DFT results

Compound & Space group & System & Functional & Surface energy per unit area [J/m²] \\
\hline
ZnSiBi$_{2}$ & I$\bar{4}$2d & (103) surface plane & r2SCAN+rVV10 & 0.6 \\
SnSb$_{3}$ & R$\bar{3}$m & (10$\bar{1}$4) surface plane & r2SCAN+rVV10 & 0.4 \\